Simulation summary

- Ag5Cu4 intermetallic (#139): GGA-PBEsol N(E) within ~0.2 eV of EF 0.304 states/eV per atom